Computed values

Task: estimate the DFT-r2SCAN result for full-Heusler Fe<sub>2</sub>VAl.
Answer: modulus of elasticity in shear 164 GPa and modulus of elasticity 400 GPa

Task: estimate the DFT-r2SCAN result for CoNi<sub>4</sub>Zn<sub>2</sub>Si<sub>8</sub> [#166].
Answer: modulus of elasticity in shear 55 GPa and modulus of elasticity 149 GPa

Q: What does DFT-r2SCAN give for La<sub>2</sub>BiV<sub>2</sub>O<sub>8</sub>(PO<sub>4</sub>) [#15]?
A: The modulus of elasticity in shear is 39 GPa and the modulus of elasticity is 105 GPa.

Task: estimate the DFT-r2SCAN result for Ta3O7F [Cmmm].
Answer: modulus of elasticity in shear 128 GPa and modulus of elasticity 330 GPa

Task: estimate the r²SCAN+U result for ilmenite-type ZnMnO<sub>3</sub>.
Answer: modulus of elasticity in shear 63 GPa and modulus of elasticity 171 GPa

Task: estimate the DFT-r2SCAN result for Ta2C [Pnnm].
Answer: modulus of elasticity in shear 152 GPa and modulus of elasticity 384 GPa

Q: What does DFT-r2SCAN give for ordered Mg<sub>0.5</sub>Zn<sub>0.5</sub>Ru [#139]?
A: The modulus of elasticity in shear is 45 GPa and the modulus of elasticity is 122 GPa.

Task: estimate the r²SCAN+rVV10 result for In<sub>3</sub>SnO<sub>6</sub> [#206].
Answer: modulus of elasticity in shear 57 GPa and modulus of elasticity 154 GPa

Q: What does r²SCAN+U give for ZnFeOF<sub>3</sub> [#11]?
A: The modulus of elasticity in shear is 28 GPa and the modulus of elasticity is 70 GPa.

Task: estimate the r²SCAN+U result for Pb<sub>3</sub>Cu<sub>8</sub>ZnO<sub>8</sub> [#3].
Answer: modulus of elasticity in shear 19 GPa and modulus of elasticity 51 GPa

Task: estimate the DFT-r2SCAN result for LaAuGe [P63mc].
Answer: modulus of elasticity in shear 43 GPa and modulus of elasticity 111 GPa

Task: estimate the r²SCAN+rVV10 result for ZnB4N4 [P-3m1].
Answer: modulus of elasticity in shear 88 GPa and modulus of elasticity 214 GPa

Q: What does DFT-r2SCAN give for KBa<sub>2</sub>Bi<sub>2</sub>O<sub>7</sub> [#139]?
A: The modulus of elasticity in shear is 53 GPa and the modulus of elasticity is 136 GPa.

Q: What does DFT-r2SCAN give for SrN<sub>2</sub> [#139]?
A: The modulus of elasticity in shear is 38 GPa and the modulus of elasticity is 98 GPa.

Q: What does DFT-r2SCAN give for SrCa<sub>4</sub>SnSi<sub>2</sub>O<sub>8</sub>I<sub>4</sub> [#1]?
A: The modulus of elasticity in shear is 17 GPa and the modulus of elasticity is 45 GPa.

Task: estimate the DFT-r2SCAN result for Al5Nb3O12 [P63/m].
Answer: modulus of elasticity in shear 135 GPa and modulus of elasticity 331 GPa

Q: What does DFT-r2SCAN give for Cr<sub>2</sub>AlB<sub>2</sub> MAB phase?
A: The modulus of elasticity in shear is 183 GPa and the modulus of elasticity is 423 GPa.

Task: estimate the r²SCAN+rVV10 result for NbBi<sub>2</sub> [#140].
Answer: modulus of elasticity in shear 47 GPa and modulus of elasticity 122 GPa

Task: estimate the DFT-r2SCAN result for MgHfO<sub>2</sub> [#160].
Answer: modulus of elasticity in shear 136 GPa and modulus of elasticity 331 GPa

Q: What does DFT-r2SCAN give for PdSi3P4 [I-42m]?
A: The modulus of elasticity in shear is 57 GPa and the modulus of elasticity is 147 GPa.

Task: estimate the DFT-r2SCAN result for Ni<sub>4</sub>SiB [#174].
Answer: modulus of elasticity in shear 70 GPa and modulus of elasticity 192 GPa

Task: estimate the DFT-PBEsol result for Na3LiBe2F8 [C2/c].
Answer: modulus of elasticity in shear 20 GPa and modulus of elasticity 53 GPa

Task: estimate the DFT-r2SCAN result for HgAs<sub>2</sub> [#96].
Answer: modulus of elasticity in shear 14 GPa and modulus of elasticity 34 GPa

Q: What does DFT-r2SCAN give for YScTe2Se2 [C2/c]?
A: The modulus of elasticity in shear is 22 GPa and the modulus of elasticity is 56 GPa.

Task: estimate the r²SCAN+U result for Fe<sub>2</sub>TaO<sub>5</sub> [#2].
Answer: modulus of elasticity in shear 67 GPa and modulus of elasticity 177 GPa

Q: What does DFT-r2SCAN give for Pt<sub>4</sub>InBi<sub>2</sub>Te [#187]?
A: The modulus of elasticity in shear is 28 GPa and the modulus of elasticity is 77 GPa.

Q: What does r²SCAN+U give for Li<sub>4</sub>MoO<sub>5</sub> [#2]?
A: The modulus of elasticity in shear is 57 GPa and the modulus of elasticity is 140 GPa.

Task: estimate the DFT-r2SCAN result for AgIn<sub>2</sub>AlO<sub>5</sub> [#187].
Answer: modulus of elasticity in shear 42 GPa and modulus of elasticity 117 GPa

Q: What does DFT-r2SCAN give for BiTiF<sub>7</sub> [#4]?
A: The modulus of elasticity in shear is 25 GPa and the modulus of elasticity is 59 GPa.

Q: What does r²SCAN+D4 give for HfTe [#129]?
A: The modulus of elasticity in shear is 33 GPa and the modulus of elasticity is 81 GPa.

Task: estimate the r²SCAN+rVV10 result for In<sub>2</sub>Se<sub>3</sub> [#164].
Answer: modulus of elasticity in shear 18 GPa and modulus of elasticity 46 GPa

Q: What does DFT-r2SCAN give for Ca<sub>3</sub>HfSi<sub>2</sub>O<sub>9</sub> [#14]?
A: The modulus of elasticity in shear is 59 GPa and the modulus of elasticity is 151 GPa.